Computed values

Task: estimate the DFT (r2SCAN) result for BaNiIrP2 (space group I-4m2).
Answer: nearest neighbours (Ir–P) 2.30 Å, nearest neighbours (Ni–P) 2.30 Å and nearest neighbours (Ba–P) 3.38 Å

Task: estimate the DFT (r2SCAN) result for BaPd2Zn (space group Pmmn).
Answer: wavelength (dip in reflectance) 440 nm and reflectance (dip in reflectance) 41 %